Simulation summary

| Compound | Case | Functional | Remark | Result |
|---|---|---|---|---|
| the reaction Al(CH3CH(CH2)CH3)2(acac)* → Al(CH3CH(CH2)CH3)2* + acac* on Al/Ru-terminated RuAl(110) | acac: acetylacetonate | optB88-vdW//rev-vdW-DF2 | this method puts whole depositions too far uphill | reaction energy (each species adsorbed separately) 0.36 eV |
| Ta(CH3)3(NH2)Cl2* → Ta(CH3)3(NH)Cl2* + H* on the N-terminated ε-TaN(10-11) surface | - | r²SCAN+rVV10//rev-vdW-DF2 | this method puts whole depositions too far uphill; a bond is so stretched that an adsorbate may be little more than its pieces; a pose with a barely broken bond is lower | reaction energy (each species adsorbed separately) -1.39 eV |
| reaction MoCp2* → Mo(Cp)* + (Cp)* on Si-terminated Mo5Si3(110) | - | rev-vdW-DF2 | this method puts whole depositions too far uphill | reaction energy (each species adsorbed separately) -0.50 eV |
| reaction Al(dmap)* → Al* + dmap* on Al-terminated Ni2Al3(10-11) | dmap: 1-dimethylamino-2-propoxide | optB88-vdW//rev-vdW-DF2 | this method puts whole depositions too far uphill | reaction energy (each species adsorbed separately) -0.39 eV |
| step HCN* → CH* + N* on N-precovered Al3Sc(111) (Al/Sc termination, 12.1 N nm⁻²) | supercell area of 1.16 nm² | RPBE//rev-vdW-DF2 | not checked against measurements; the surface itself rearranges; the layer rearranges into a higher form than its reference, and a lower one may exist; the layer rearranges into a lower form than its reference; the layer has a lower arrangement that the search missed; may include a further rebuilding of the surface | reaction energy (each species adsorbed separately) -1.56 eV |
| the reaction Pt(CH2CHCH2)* + O* → Pt* + CH2CH(CH2)O* on Pt(111) | - | rev-vdW-DF2 | this method puts whole depositions too far uphill | reaction energy (each species adsorbed separately) 0.63 eV |
| CH3CH(CH3)NC(CH2)NC(CH3)CH3* → CH3CH(CH3)NC(CH2)NC(CH2)CH3* + H* step on a η2-CuAl(001) slab with Al/Cu termination, Miller indices referred to axes b < c < a | - | rev-vdW-DF2 | not checked against measurements | reaction energy (each species adsorbed separately) -0.29 eV |
| the reaction CH3CH2OH* → CH3CHOH* + H* on Mo(110) precovered with 8.9 Cl per nm² | 1.12 nm² cell | RPBE//rev-vdW-DF2 | not checked against measurements; the layer rearranges into a higher form than its reference, and a lower one may exist; an adsorbed state may be short-lived | reaction energy (each species adsorbed separately) 2.51 eV |
| H:Si(001)-2×1 | reaction GeH3(g) + H* → GeH4(g) (abstraction by a radical) at a surface Ge atom next to Ge, cell area 2.36 nm² | rev-vdW-DF2//r²SCAN+rVV10 | not checked against measurements | reaction energy (from the separated reactants to the separated products) -0.59 eV; reaction energy (from the separated reactants to the adsorbed products, before desorption) -0.80 eV; desorption energy of the gaseous product 0.21 eV |
| reaction N2* → 2 N* on Sc/Si-terminated ScSi(010) (axes c < a < b) | - | RPBE//rev-vdW-DF2 | not checked against measurements | reaction energy (each species adsorbed separately) -0.78 eV |
| cyclo[CCH2CH2CHCHCH2CH2CH]_ad + O_ad → cyclo[CCCH2CH2CHCHCH2CH2]_ad + OH_ad on the (100) surface of Ir | - | rev-vdW-DF2 | not checked against measurements | reaction energy (each species adsorbed separately) -0.82 eV |
| amorphous Ta2O5 with an areal OH density of 4.7 groups/nm² | reaction O-H* + O-TaCl4* → (O)2TaCl3* + HCl (later ligand exchange; following O-H* + TaCl5 → O-TaCl4* + HCl; the grafted Ta is bonded to one O of the surface; one surface proton has also moved), 1.27 nm² supercell | rev-vdW-DF2//r²SCAN+rVV10 | not checked against measurements; may be largely strain; one patch of a glass that a learned potential made | reaction energy (to the separated products) 0.49 eV; reaction energy (to the adsorbed products, before desorption) 0.46 eV |
| formation of SiH2Cl* and H* from SiH3Cl* on the Ni/Si-terminated NiSi(111) slab with Ni preadsorbed at an areal density of 7.8 nm⁻² | supercell area of 1.16 nm² | rev-vdW-DF2 | not checked against measurements; an adsorbed state may be short-lived; it may split as it lands | reaction energy (each species adsorbed separately) -0.97 eV |
| dissociation of adsorbed SiH2I2 into adsorbed SiHI2 and H on the Cl-covered, Si-terminated NiSi2(111) surface (8.7 Cl nm⁻²) | supercell area of 1.15 nm² | optB88-vdW//rev-vdW-DF2 | not checked against measurements; the surface itself rearranges; an adsorbed state may be short-lived | reaction energy (each species adsorbed separately) 1.03 eV |
| amorphous Si3N4 substrate covered with NH2 at 4.3 per nm² and NH at 4.3 per nm² | etch step (*N)2(*NH)Si(OH) + H2O(g) → (*N)(*NH)Si(OH)2 + *NH (H2O breaking the Si-N back bond (to *N)), attack on the 1.86 Å bond of the Si with pre-reaction bonds to O (1.64 Å) and N (1.71, 1.79, 1.86 Å), in a cell of 1.16 nm² | rev-vdW-DF2//r²SCAN+rVV10 | not checked against measurements; its edge-sharing tetrahedra may be unusually reactive; one patch of a glass that a learned potential made; one site of one small amorphous model; the surface is metastable, as it has a lower form | reaction energy (from the separated reactants to the product) -1.63 eV |
| the reaction Ti(CH3CH(CH3)O)4* → Ti(CH3CH(CH3)O)3(CH3C(CH3)O)* + H* on Si/Ti-terminated C54-TiSi2(131) (axes a < b < c) | - | RPBE//rev-vdW-DF2 | this method puts whole depositions too far uphill | reaction energy (each species adsorbed separately) 0.86 eV |
| dissociation of adsorbed C2H5 into adsorbed C2H4 and H on the Hf/N-terminated HfN(100) surface | - | rev-vdW-DF2 | not checked against measurements | reaction energy (each species adsorbed separately) 0.37 eV |
| La2Si2O7 glass | reaction La-O + NH3 → La-NH2 + H-O of one molecule with one La-O bond, averaged over 3 representative bonds | r²SCAN on r²SCAN+rVV10 geometries | the same calculation in r2SCAN+rVV10 missed its lab check on reaction energies; a learned potential made the glass; the search is unsure in glasses with a metal; at some sites the attacked bond doesn't fully break; at some sites it includes a lasting rearrangement of the glass | reaction energy (from the free gas and the empty glass, negative if favourable) 1.42 eV |
| otherwise clean Ge(001)-(2×1) surface | reaction H* + H* → H2(g) (recombinative desorption) at facing atoms of two dimer rows (Ge-H and Sn-H), 2.56 nm² supercell | r²SCAN+rVV10 | not checked against measurements | reaction energy (to the separated products) 0.48 eV; reaction energy (to the adsorbed products, before desorption) 0.49 eV; desorption energy of the gaseous product -0.01 eV |
| the reaction CH4* → CH3* + H* on Ru(10-15) precovered with 7.4 CH3 per nm² | 1.35 nm² cell | r²SCAN+rVV10//rev-vdW-DF2 | not checked against measurements | reaction energy (each species adsorbed separately) 0.42 eV |
| amorphous ZrSiO4 | reaction Zr-O + NH3 → Zr-NH2 + H-O of one molecule with one Zr-O bond, at one 2.24 Å bond picked as typical, with the attacked Zr bonded to 6 O, and the leaving O to 1 Si and 2 Zr at angles of 106° and 129° to the bond | r²SCAN on r²SCAN+rVV10 geometries | the same calculation in r2SCAN+rVV10 missed its lab check on reaction energies; a learned potential made the glass; other bonds change too; the search is unsure in glasses with a metal; the attacked bond doesn't fully break | reaction energy (from the free gas and the empty glass, negative if favourable) 1.46 eV |
| reaction Mo((CH3)3CN)2(N(CH3)2)2* → Mo((CH3)3CN)2(CH3NCH2)(N(CH3)2)* + H* on Si-terminated Mo3Si(110) | - | RPBE//rev-vdW-DF2 | this method puts whole depositions too far uphill | reaction energy (each species adsorbed separately) 0.16 eV |
| Si-rich a-SiN:H with 13 at.% H (Si52N56H16 model) | reaction Si-Si + HCl → Si-Cl + H-Si of one molecule with one Si-Si bond, minimum encountered when sampling such bonds | PBE0-D3(BJ) on r²SCAN+rVV10 geometries | the same calculation in r2SCAN+rVV10 missed its lab check on reaction energies; the glass is a bond-switching model | reaction energy (from the free gas and the empty glass, negative if favourable) -1.13 eV |
| splitting of surface-bound RhCl2 into surface-bound RhCl and Cl on the Al/Rh-terminated (110) face of RhAl already carrying 7.9 CH adsorbates per square nanometer | supercell area of 1.01 nm² | rev-vdW-DF2 | this method puts whole depositions too far uphill; the surface itself rearranges; the search may have missed a lower arrangement of the layer | reaction energy (each species adsorbed separately) 0.34 eV |
| dissociation of adsorbed SiH2I2 into adsorbed SiH2I and I on the F-covered, Si-terminated NbSi2(10-12) surface (16.3 F nm⁻²) | supercell area of 1.53 nm² | r²SCAN+rVV10//rev-vdW-DF2 | not checked against measurements; the surface itself rearranges; it may split as it lands; the layer rearranges into a higher form than its reference, and a lower one may exist; an adsorbed state may be short-lived; the layer has a lower arrangement that the search missed; may include a further rebuilding of the surface | reaction energy (each species adsorbed separately) 1.12 eV |
| MoSi2(110) surface step SiICH3(a) → SiCH3(a) + I(a) (tetragonal phase, Mo/Si-terminated) | - | optB88-vdW//rev-vdW-DF2 | not checked against measurements | reaction energy (each species adsorbed separately) -0.47 eV |
| the reaction cyclo[C(CH2)CHCCHCH]* → cyclo[C(CH2)CCCHCH]* + H* on Al-terminated D023-ZrAl3(110) | - | r²SCAN+rVV10//rev-vdW-DF2 | not checked against measurements | reaction energy (each species adsorbed separately) -0.13 eV |
| AlN(0001) with a mixed 3:1 OH:H2O termination covering all outermost Al atoms | etch step *Al + *OH + HCl(g) → *Al-Cl + H2O(g) (HCl turning OH into H2O), cell area 1.00 nm² | r²SCAN+rVV10 | not checked against measurements; other bonds change too; the polar slab has an unscreened field; the surface is metastable, as it has a lower form | reaction energy (from the separated reactants to the separated products) -0.28 eV; reaction energy (from the separated reactants to the adsorbed products, before desorption) -0.55 eV |
| Si(100)-(2×1), with one H on each dimer atom | etch step (*Si)SiI3 → *SiI + SiI2(g) (SiI2 leaving; once the site has reacted with 2 HI), 1.18 nm² cell | r²SCAN+rVV10 | not checked against measurements; may include the relief of strain in an etched pit | reaction energy (to the adsorbed products, before desorption) 0.87 eV |
| LaAlO3 glass | reaction Al-O + NH3 → Al-NH2 + H-O of one molecule with one Al-O bond, single typical site, bond length 1.79 Å, target Al coordination: 4 O, leaving O coordination: 2 Al and 1 La, angles to the bond at O: 93°, 126° | PBE0-D3(BJ) on r²SCAN+rVV10 geometries | the same calculation in r2SCAN+rVV10 missed its lab check on reaction energies; a learned potential made the glass; other bonds change too; the search is unsure in glasses with a metal; the attacked bond doesn't fully break; includes a lasting rearrangement of the glass | reaction energy (from the free gas and the empty glass, negative if favourable) 1.15 eV |
| elementary step BH3* ⟶ BH2* + H* on a Rh(111) surface precovered with hexafluoroacetylacetonate at 1.3 nm⁻² | 1.57 nm² cell, hfac: hexafluoroacetylacetonate | rev-vdW-DF2 | not checked against measurements | reaction energy (each species adsorbed separately) -0.06 eV |
| organosilica glass (SiCOH) with equimolar CH3 and Si (model composition Si22C22O33H66) | reaction Si-CH3 + H2S → Si-SH + CH4 of one molecule with one Si-CH3 bond, scission of one 1.85 Å bond chosen for its low-lying transition state, with 2 O and 2 C around the attacked silicon and 3 H and 1 Si around the leaving carbon, whose other bonds lie 111°, 111° and 113° from it | r²SCAN+rVV10 | this method missed its lab check on reaction energies; the glass is a bond-switching model | reaction energy (from the free gas and the empty glass, with the by-product removed to the gas, negative if favourable) -0.71 eV |